Computed values

RPBE//rev-vdW-DF2 predicts that the dissociation of adsorbed Ti(NH2) into adsorbed Ti and adsorbed NH2 on the mixed N/Ti-terminated TiN(100) surface (remark: this method puts whole depositions too far uphill) has a surface reaction energy ΔE, each adsorbate in its own cell of 1.36 eV.
HSE06 hybrid DFT predicts that iron replacing gallium (Fe_Ga) in beta-Ga2O3 in C2/m (charge 0, spin 5/2, on the Ga site with 6 O at a mean 2.00 Å, about Cs symmetry, nucleus: Fe with 6 O at 1.96 to 2.12 Å, part of the defect and with the most spin) has a Voronoi spin population of the atom of 4.311 electrons, a Ns↑ − Ns↓ in the atom's PAW sphere of 0.013 electrons, a l = 1 component of the spin population in the atom's PAW sphere of 0.021 electrons and a Nd↑ − Nd↓ in the atom's PAW sphere of 4.239 electrons.
r2SCAN-D4//ωB97X-D3(BJ) gives the gas-phase dissociation Co(CO)2(NO)(NCMe) → Co(CO)2(NO) + MeCN (NCMe: acetonitrile) (remark: not checked against measurements) a bond dissociation energy at 0 K of 1.17 eV.
r2SCAN meta-GGA gives an O atom (bonded to 4 In; 2.85 Å from the defect) at an O vacancy (charge 0; the missing O was bonded to 3 In and 1 Zn; nearest metals In at 1.8 Å, Zn at 2.4 Å, In at 2.6 Å, In at 2.7 Å and In at 3.0 Å) in amorphous In-Zn mixed oxide with a molar In-to-Zn ratio of 5:1 (remark: not checked against measurements; a learned potential made the glass; it may ionize in a larger cell; with the core hole its sign may differ) an initial-state chemical shift of the O 1s binding energy from its mean in the defect-free film of 0.40 eV and an initial-state chemical shift of the O 1s XPS binding energy from the same atom's defect-free value of 0.18 eV.
scalar-relativistic r2SCAN predicts that an isolated pair of neutral Na and Kr atoms (lowest electronic state found, spin-unrestricted) has a net number of unpaired electrons at 1.1 Å of 1, a net number of unpaired electrons at 1.2 Å of 1, a net number of unpaired electrons at 1.3 Å of 1, a net number of unpaired electrons at 1.4 Å of 1, a net number of unpaired electrons at 1.5 Å of 1 and a net number of unpaired electrons at 1.6 Å of 1.
transition-state theory on HSE06-D3(BJ)//r2SCAN+rVV10 gives the reaction O-H* + Ru(EtCp)2 → O-Ru(EtCp)* + EtCpH (Ru(EtCp)2 = bis(ethylcyclopentadienyl)ruthenium) at a full inhibitor layer of bis(dimethylamino)dimethylsilane (bound by SiMe2(NMe2)2 + H* → SiC4H12N* + C2H7N; 1.7 per nm²) on a-HfO2 with a surface OH coverage of 6.7 per nm² (in-plane cell area 1.19 nm², pressure of the gas 10 Pa) (remark: not checked against measurements; a surface atom is drawn up, over an unknown barrier; an unconfirmed saddle; one patch of a glass that a learned potential made; the separated products may be too high; with estimated vibrations) a lg(r_net / s⁻¹) per site, competing pathways excluded, T = 150 °C of -40.1, a lg(r_net / s⁻¹) per site, competing pathways excluded, T = 250 °C of -32.8 and a lg(r_net / s⁻¹) per site, competing pathways excluded, T = 350 °C of -27.8.
r2SCAN+rVV10 predicts that a shorted metal-ferroelectric-metal structure of Pca2_1 Hf0.5Zr0.5O2(001) with W(110) as top and bottom electrodes (8 cation planes thick, ordered alloy, bcc W strained to fit the film, abrupt single-domain model, polarization counted from cubic fluorite, with Ti in place of all the outermost cations at its top interface, polarized toward the top interface, planes counted from the interface that the polarization points away from) (remark: not checked against measurements) has an out-of-plane polar off-centering of cations relative to anions in cation plane 2 of 0.30 Å, an out-of-plane polar off-centering of cations relative to anions in cation plane 3 of 0.31 Å, an out-of-plane polar off-centering of cations relative to anions in cation plane 4 of 0.31 Å, an out-of-plane polar off-centering of cations relative to anions in cation plane 5 of 0.32 Å, an out-of-plane polar off-centering of cations relative to anions in cation plane 6 of 0.33 Å and an out-of-plane polar off-centering of cations relative to anions in cation plane 7 of 0.33 Å.
r2SCAN+rVV10 gives the etch step (*N)2SiF2 + H2(g) → (*N)SiHF2 + *NH (H2 breaking the Si-N back bond; once the site has reacted with 1 HF; the site also has a dative bond to *NH2) on β-Si3N4(0001) with 6.0 NH2 and 6.0 NH per nm² (1.50 nm² cell) (remark: other bonds change too) a difference in zero-point vibrational energy between the product and the separated reactants of 0.24 eV.
r2SCAN meta-GGA gives polar orthorhombic (Pca21) HfO2 with Mg on 3.12% of the cation sites and compensating vacancies on 1.56% of the O sites ((111) epitaxial film, +1% biaxial strain, alloy modeled by one Hf31MgO63 SQS) (remark: not checked against measurements) a lattice parameter a of 5.267 Å, a unit-cell edge b of 5.052 Å and a lattice parameter c of 5.083 Å.
HSE06-D3//r2SCAN+rVV10 predicts that tetramethylethylenediamine adsorbed on hydroxylated α-Al2O3(0001), with 15.3 bridging OH per nm² (molecular adsorption, coverage 0.73 nm⁻²) (remark: not checked against measurements) has an energy of adsorption, negative when adsorption is favorable of -1.24 eV.
RPBE on rescaled rev-vdW-DF2 geometries gives Ni in place of one Si atom 3.0 Å below the Co/Si-terminated CoSi(100) surface (remark: the same calculation in rev-vdW-DF2 missed its lab check on pure metals) an energy change on moving the impurity to this site from an equivalent site 4.4 Å below the surface of -0.01 eV.
r2SCAN+rVV10 gives a SrTiO3-based perovskite alloy with 1 La on the Sr sublattice and 1 Al on the Ti sublattice per 4 formula units (most stable configuration found, (111)-oriented film, -2% in-plane biaxial strain, P1 symmetry) (remark: not checked against measurements; for one orientation of the dopants) an effective coordination number of La of 10.8, a Δr_max(La) from the ideal site of 0.09 Å, a mean distance between titanium and its coordinating neighbours of 1.933 Å, a minimum bond length around Ti of 1.908 Å, an effective coordination number of Ti of 6 and a Δr_max(Ti) from the ideal site of 0.03 Å.
PBE0-D3(BJ)//ωB97X-D3(BJ) gives NH2⁻ formation from InCl2(NH2) by gas-phase DEA with loss of neutral InCl2 (remark: not checked against measurements) a thermochemical reaction threshold ΔE(0 K) of 2.24 eV.
B3LYP-D4/C-PCM with 12 explicit outer waters gives [Al(C2H3O2)2(H2O)4]+ (solvent: water) (octahedral, singlet, ligand bound by 2 carboxyl O; ligand, in any protonation state: acetate) an average Al–O bond distance for coordinated carboxy groups of 1.888 Å, an Al–water bond distance (avg.) of 1.926 Å, a total number of HBs donated to the outer solvating waters of 6 and a number of solute–outer water hydrogen bonds with the solute as acceptor of 5.
LAK on r2SCAN geometries predicts that an O atom (bonded to 2 Ga and 1 Zn at 1.81 to 2.02 Å) in amorphous InGaZnO4 with a low mass density of 5.53 g cm⁻³ (quenched sample no. 5, free of defects) (remark: such values missed their lab check; a learned potential made the glass) has a ¹⁷O quadrupole coupling constant (C_Q) of 4.21 MHz.
B2GP-PLYP-D3(BJ)//ωB97X-D3(BJ) predicts that the process WO2Br(g) + e⁻ → WO2(g) + Br⁺(g) + 2e⁻ (remark: not checked against measurements) has a thermochemical reaction threshold ΔE(0 K) of 15.97 eV.
HSE06-D3(BJ)//r2SCAN+rVV10 gives the reaction ZrBr2* + F* + HBr(g) → ZrBr3* + HF(g) at a top Zr atom (originally bonded to 6 F) on β-phase ZrF4(-111) (cell area 1.80 nm²) (remark: not checked against measurements; a state may be metastable) a ΔE_rxn for the ligand-uptake step of 0.30 eV.
PBE0-D3(BJ)/SMD//B3LYP-D4 gives the oxidation of the Ge–Si bond in the SiGe cluster model Ge(SiH3)(OH)2-SiH3 by HO2⁻ in water (no further explicit waters, etchant at 1 mol/L, an alternative to the lowest path found, multistep oxidation) (remark: this method missed its lab check; with so few waters the separated reactants lie too high, so the etchant seems too reactive; ωB97M-V's barriers for Ge and SiGe are far above those from measured etch rates) a free energy of activation ΔG_act (25 °C, max. rise from reactants or any prior minimum) of 19.4 kJ/mol.
DFT (PBEsol) predicts that P at the Σ17 (410) symmetric tilt grain boundary ([001] tilt axis) in fcc Cu (0.79 nm² per solute atom) (remark: only its sign in r2SCAN was checked against measurements) has a Rice-Wang change in work of separation per solute atom, solute at its most stable site on either fracture surface (negative if embrittling) of -0.72 eV.
r2SCAN meta-GGA gives F solute atom at a CSL interface of Ir(111) and Ti(0001) (areal solute density 1/1.02 nm⁻², commensurate 16:13 surface cells, θ = 13.9°, ε(Ti) = 2.7%, 2.7%) (remark: not checked against measurements; an idealized interface, with no sites tried inside the Ti; the interface's composition is only metastable; a lower structure may exist; a lower, rearranged form isn't counted) a segregation energy at the most stable site, relative to a substitutional site in bulk Ir (negative = favorable segregation) of -5.63 eV.
transition-state theory on HSE06-D3(BJ)//r2SCAN+rVV10 predicts that the reaction O-H* + HfCl4 → O-HfCl3* + HCl at a full inhibitor layer of (dimethylamino)trimethylsilane (bound by SiMe3(NMe2) + H* → SiC3H9* + C2H7N; 3.0 per nm²), less one molecule per cell, on hydroxylated monoclinic ZrO2(-111) with 4.5 bridging OH nm⁻² (in-plane cell area 1.33 nm², pressure of the gas 10 Pa) (remark: not checked against measurements; with estimated vibrations) has an Ea(from adsorbed state, 250 °C) in the Arrhenius rate law of 0.79 eV, a base-10 logarithm of the unimolecular rate constant from the adsorbed state in s⁻¹ at 250 °C of 5.5, a log10(k_−1/s⁻¹) for the reverse step at 250 °C of 7.4, an Ea,des of the gaseous product at 250 °C (Arrhenius) of 0.27 eV, a log10 k_des (k_des in s⁻¹) for the gaseous product at 250 °C of 12.6 and a log10 of the reactive uptake coefficient at 250 °C of 0.0.
RPBE//r2SCAN+rVV10 gives the etch step (*O)3Ti(OH) + HF(g) + H2O(g) → (*O)3TiF + H2O(g) + H2O(g) (HF replacing OH, with H2O as the proton's relay; Ti in place of the reacting Si atom) on hydroxylated (101) face of α-cristobalite (SiO2) bearing 4.9 Q³ silanols per nm² (in-plane cell area of 1.63 nm²) (remark: not checked against measurements) an energy of the separated products relative to the separated reactants of -0.58 eV, a reaction energy from separated reactants to adsorbed products of -1.23 eV and an E_des (both gaseous products together) of 0.65 eV.
HSE06 on r2SCAN geometries gives a Ga atom (bonded to 5 O; 2.44 Å from the defect) at interstitial H (charge -1; as H on metal; nearest metals Ga at 1.6 Å, Ga at 2.4 Å, Ga at 2.9 Å, Ga at 3.0 Å and Zn at 3.1 Å) in amorphous Ga-Zn mixed oxide with a molar Ga-to-Zn ratio of 5:1 (remark: such values missed their lab check; a learned potential made the glass; usually not the lowest form at this charge) a quadrupole interaction constant C_Q of the ⁷¹Ga nucleus of 18.6 MHz.
PBEsol (partly with r2SCAN force constants) + T-matrix and Boltzmann transport predicts that magnesium replacing indium (Mg_In) in cubic InP in F-43m (-1 charge state, excluding phonon scattering by free carriers) (remark: the same calculation in r2SCAN missed its lab check on dopants that give free carriers; the defect's scattering is probably a little low; the change in the bonds probably reaches beyond the atoms calculated) has a lattice thermal conductivity κL (300 K, 1e17 defects/cm³) of 51.0 W/m·K, a lattice thermal conductivity (LTC) with 1 × 10^18 defects/cm^3 at T = 300 K of 50.3 W/m·K, a κph (T = 300 K, n_def = 1 × 10¹⁹ cm⁻³) of 44.7 W/m·K, a phonon thermal conductivity at 300 K and a defect density of 1 × 10²⁰ cm⁻³ of 26.7 W/m·K and a κ_lat(300 K) at a defect concentration of 1×10²¹ cm⁻³ of 11.1 W/m·K.